Simulation summary

At the HSE06 (relaxed in HSE06) level, a single F-for-O substitution in an amorphous oxide with cation composition In:Ga:Zn = 3:1:2 (at an O site originally bonded to Zn at 1.93 Å, Zn at 1.94 Å, In at 2.05 Å, Fermi level at the conduction band minimum, against ½F2 and ½O2) (remark: a learned potential made the glass; not checked against measurements; one site in one model) shows a charged-state formation energy (q = +1) of -1.01 eV and a charged-state formation energy (q = -1) of 0.74 eV.
According to HSE06 + Boltzmann transport with a constant mean free path, AlB2-type B2Sc (P6/mmm) (r2SCAN structure) (remark: not checked against measurements) has a transverse orbital magnetoresistance Δρ/ρ at Bλ = 100 T nm (averaged over three axes) of 0.31 %, a transverse orbital magnetoresistance Δρ/ρ at Bλ = 1000 T nm (averaged over three axes) of 15 %, a longitudinal orbital MR (three-axis average, field × mean free path = 100 T nm) of 0.089 % and a longitudinal orbital MR (three-axis average, field × mean free path = 1000 T nm) of 5.9 %.
At the r2SCAN+rVV10 level, tetragonal P42/nmc HfO2 with Sc substituting 6.25% of the cation sites and charge-compensating vacancies on 1.56% of the O sites (clamped to the polar phase's (001) plane at 0% biaxial strain, in its own lowest orientation, one quasi-random Hf30Sc2O63 cell) (remark: not checked against measurements; the tetragonal cell is distorted, and is tetragonal only on average) shows a shortest lattice parameter of the pseudocubic cell of 5.019 Å, an intermediate pseudocubic lattice constant of 5.072 Å and a largest pseudocubic lattice parameter of 5.224 Å.
According to r2SCAN-D4//ωB97X-D3(BJ), the gas-phase ligand exchange Rh(cod)Cp + AlCl3 → Rh(cod)Cl + AlCpCl2 (cod: 1,5-cyclooctadiene) (remark: not checked against measurements) has a ΔHr(T = 298 K) of 124.5 kJ/mol.
According to ωB97M-V//ωB97X-D3(BJ), gaseous TaH2⁻ (anion of: tantalum dihydride) (remark: a ground state's spin is unsure) has a ground-state spin multiplicity (2S + 1) of 3.
According to DD-r2SCAN, the N–N complex (N_i–N_i) in baddeleyite-type HfO2 (in its lowest form at each charge) (remark: not checked against measurements) has a lowest principal value of the defect elastic dipole, q = +2, Fermi energy at the valence-band maximum (expansion positive) of 10.9 eV, a P2 (principal elastic dipole components ordered P1 ≤ P2 ≤ P3, positive = expansive), q = +2, EF = E_VBM of 20.5 eV and a P1 in the +2 charge state for EF = Ev (elastic dipole principal values ordered P1 ≥ P2 ≥ P3, positive for dilatation of the crystal) of 27.2 eV.
At the DD-RSH-CAM level, Ar in an interstitial position (Ar_i) in beta-Ga2O3 (remark: the carriers may be the host's own; a lower state may be missing; this method missed its lab check) shows a lower limit of the stable charge states of 0.00 e.
At the ωB97M-V/SMD//B3LYP-D4 level, Si–N bond cleavage in Si(NH2)(OH)2-N(SiH3)2 (silicon nitride cluster model) via acid hydrolysis with aqueous H3O⁺ (3 further explicit waters, etchant at 1 mol/L, associative path) (remark: this method missed its lab check) shows a free energy of the pre-reaction complex with respect to the isolated reactants at 25 °C of -5.8 kJ/mol, a ΔG of TS1 for Si-O bond formation at 25 °C with respect to the separate reactants of 6.1 kJ/mol, a ΔG of the first intermediate (adduct) vs. separated reactants at 25 °C of -1.7 kJ/mol, a relative free energy at 25 °C of the adduct formed as the second intermediate, with the sum of the isolated reactants set to zero of 8.5 kJ/mol, a free energy of the H-transfer transition state TS3 relative to the isolated reactants at 25 °C of 30.3 kJ/mol and a free energy of adduct intermediate IM3 with respect to the isolated reactants at 25 °C of -10.5 kJ/mol.
At the r2SCAN meta-GGA level, interstitial C next to interstitial H in diamond cubic Si (Fd-3m) (charge 0, C1 symmetry, local vibrational mode: the 4th highest of 7) shows a proportion of the vibrational mode's kinetic energy localised on the carbon of the defect of 0.69, a fraction of the mode's kinetic energy on a Si atom 1.83 Å from the defect's C atom of 0.14, a proportion of the vibrational mode's kinetic energy localised on the hydrogen of the defect of 0.08, a fraction of the mode's kinetic energy on a Si atom 1.89 Å from the defect's C atom of 0.06, a fraction of the mode's kinetic energy on a Si atom 1.91 Å from the defect's C atom of 0.03 and an angular deviation from ⟨111⟩ of the motion of the carbon atom in the defect of 6 °.
At the r2SCAN+rVV10 level, the reaction O-H* + MgCp2 → O-Mg(C5H5)* + CpH (first ligand exchange) on alpha-cristobalite SiO2 (101) surface, single silanol coverage 4.9 /nm² (1.63 nm² cell) (remark: not checked against measurements) shows an adsorption energy prior to reaction, negative for binding of -0.84 eV, a reaction energy from separated reactants to separated products of -0.32 eV, a reaction energy from separated reactants to separated products, best site found of -0.81 eV, an energy of the adsorbed products relative to the separated reactants, before desorption of -1.03 eV and a desorption energy of the volatile product of 0.71 eV.
According to rev-vdW-DF2, the elementary step SiBr2Cl* + * → SiBrCl* + Br* on tetragonal WSi2(112) with Si termination (remark: this method missed its lab check) has a reaction barrier measured from the adsorbed reactant of 0.10 eV.
According to transition-state theory on r2SCAN+rVV10, one adsorbed Cu atom at an A-type step (square microfacet) of Cu(111) with an alternating Cu–Ge step edge (remark: this method missed its lab check on barriers; the added element's arrangement is assumed; the prefactor is assumed, and may be tenfold off) has a kex,down per path (T = 25 °C) of 3.7e+09 s⁻¹, a kex,down per path (T = 100 °C) of 1.3e+10 s⁻¹ and a kex,down per path (T = 250 °C) of 5.6e+10 s⁻¹.
According to r2SCAN meta-GGA, F in an interstitial position (F_i) in hexagonal Ti (P63/mmc) (most stable site, F next to 6 Ti) has a Bader charge on F of -0.91 e and a QTAIM atomic basin volume of F of 8.7 Å³.
According to CCSD(T)//PBE0-D3(BJ), the gas-phase reaction IrCp(chd) + NH3 → Ir(NH2)(chd) + CpH (chd: 1,3-cyclohexadiene) (remark: not checked against measurements) has a 298 K reaction enthalpy of 190.3 kJ/mol.
According to r2SCAN meta-GGA, GaN with dual cation substitution by Zn (16.7%) and Hf (16.7%) in the layered-hexagonal (h-BN-type) phase, layers held planar (stress-free, one quasi-random Ga32Zn8Hf8N48 cell) (remark: not checked against measurements) has an energy difference from the wurtzite phase, E − E_wurtzite of 290.1 meV per formula unit.
At the LDA on r2SCAN+rVV10 geometries level, Zr substituting for Al at the 180° domain wall on (11-20) in wurtzite AlN (the armchair inversion boundary, charge +1, one defect per 107 Å² of wall, wall moving held flat) (remark: not checked against measurements; uncorrected for its images' field, which can attract the wall) shows a ΔE‡ of the domain-wall step through the defect, easier direction of 1.647 eV, an activation energy for the domain wall to step through the defect (harder direction) of 1.647 eV, an overall migration barrier of the domain wall past the defect in the easier direction of 2.027 eV and an overall energy barrier for the domain wall to pass the defect, harder direction of 2.027 eV.
At the rev-vdW-DF2 level, the reaction Ru(EtCp)(dmpd)* + H* → Ru(dmpd)* + EtCpH* on Ru(0001) precovered with 10.1 H per nm² (1.59 nm² cell, EtCpH: 1-ethylcyclopentadiene, dmpd: 2,4-dimethylpentadienyl) (remark: this method missed its lab check on clean surfaces' barriers; the search may have missed a lower arrangement of the layer; only an estimate, as no saddle converged) shows a reaction barrier referenced to the separately adsorbed reactants of 1.70 eV.
At the r2SCAN+rVV10 level, N-covered RuAl(110) at a coverage of 12.0 N atoms/nm², starting from the clean surface (1.00 nm² cell) (remark: a rebuilt layer, which a real surface needn't reach; r2SCAN+rVV10's magnetism here may be an artefact) shows a pre-modification mean Bader charge of surface Al that becomes bonded to 1 added N of 2.16 e, a mean net atomic charge (Bader) after modification, surface Al with 1 added N neighbors of 2.17 e, a mean d(Al–Ru) of intact back bonds, pre-modification, surface Al receiving 1 added N of 2.573 Å and a mean interatomic distance along intact Al–Ru back bonds in the modified surface, for surface Al binding 1 added N of 2.651 Å.
At the LAK on r2SCAN geometries level, an O atom (neighbours Ga at 1.88 Å (which has 4 O), Zn at 2.00 Å (3 O), Zn at 2.10 Å (4 O), In at 2.18 Å (5 O); 2.97 Å from the defect) at an O vacancy (charge +2; the missing O was bonded to 1 In, 1 Ga and 2 Zn; nearest metals Zn at 2.2 Å, In at 2.5 Å, Ga at 2.7 Å, Zn at 3.0 Å and In at 3.5 Å) in a-InGaZnO4 obtained at a quenching rate of 3 K ps⁻¹ (remark: such values missed their lab check; a learned potential made the glass; includes a lasting rearrangement of the glass) shows a NQCC C_Q for ¹⁷O of -2.19 MHz and a quadrupolar asymmetry parameter ηQ of 0.54.
According to rev-vdW-DF2, scission of surface-bound CCCCC into surface-bound CCC and C2 on the Al/Sc termination of Al3Sc(111) (remark: the surface itself rearranges) has a carbon–carbon distance in the transition structure (bond being broken) of 1.97 Å, a magnitude of the imaginary frequency at the transition state in the rigid-slab approximation of 417 cm⁻¹, a net Bader charge on the adsorbate in the activated complex of -4.88 e and a ZPE difference between transition state and initial state of -0.06 eV.
According to HSE06 hybrid DFT, the As–O complex (As_C–O_C) in cubic C (Fd-3m) (in its lowest form at each charge) has a change in charged-state formation energy at EF = VBM, q = +1, hydrostatic ΔV/V = -1.5% of 544 meV, a change in charged-state formation energy at EF = VBM, q = +1, hydrostatic ΔV/V = +1.5% of -532 meV, an E_f(ε) − E_f(0) for charge state q = +1 with EF at the VBM, biaxial strain ε = -2% in the (001) plane, most favorable orientation of 729 meV, an E_f(ε) − E_f(0) for charge state q = +1 with EF at the VBM, biaxial strain ε = +2% in the (001) plane, most favorable orientation of -1308 meV, a formation energy at -1% strain under [110] uniaxial stress relative to the unstrained crystal, charge state +1, energetically most favourable orientation, Fermi level at the valence band maximum of 82 meV and a formation energy at +1% strain under [110] uniaxial stress relative to the unstrained crystal, charge state +1, energetically most favourable orientation, Fermi level at the valence band maximum of -424 meV.
At the r2SCAN-D4/SMD//B3LYP-D4 with 12 explicit outer waters level, the aqueous-phase conversion of [Sb(OH)6]⁻ to [SbF(OH)5]⁻ by HF with release of H2O (remark: not checked against measurements, and ωB97M-V/SMD's mean absolute error on binding constants is 1.8 log units) shows a logarithm of the equilibrium constant (log_10 K) at 25 °C of 2.5.
According to PBEsol on r2SCAN+rVV10 geometries, a capacitor at V = 0 (film: wurtzite Al0.75Y0.25N (0001), both electrodes: NiSi2 (111) with Si termination) (8 cation planes thick, ordered alloy with zigzag chains of the rarer cation, fluorite-type NiSi2 strained to fit the film, abrupt single-domain model) (remark: not checked against measurements) has an out-of-plane electric field Ez inside the film (negative if antiparallel to P) of -1.8 MV/cm.
According to RPBE//rev-vdW-DF2, scission of surface-bound Ti(CH3)Cl into surface-bound TiCl and CH3 on the N/Ti termination of TiN(100) (remark: this method puts whole depositions too far uphill) has a reaction energy with each species adsorbed separately of 1.26 eV.